## Ga4Se3S (P3m1, trigonal)
vdW-DF-cx results
volume: 23.8 Å³/atom

## γ-PdCl2
r2SCAN+rVV10 results
density: 4.53 g/cm³
energy above competing phases: -124 meV/atom
cohesive energy: 3.07 eV/atom
experiment: PdCl2 (phase not stated): density = 4 g/cm³ (291 K), cohesive energy = 2.83 eV per atom (heats of formation)